{"compound": "Pt5Ni3Ge2Si6", "space_group": "Pm", "method": "PBE", "lattice constant a [angstrom]": 8.099, "unit-cell parameter b [angstrom]": 3.574, "c [angstrom]": 8.125}
{"compound": "ZrFePdSi2", "space_group": "I-4m2", "system": "Mo substituting for Zr, 1 in 5", "method": "PBE", "lattice constant a [angstrom]": 3.822, "c [angstrom]": 10.02, "average distance from the dopant site to its 16 nearest neighbors [angstrom]": 3.035, "change in average atomic volume [%]": -1.375}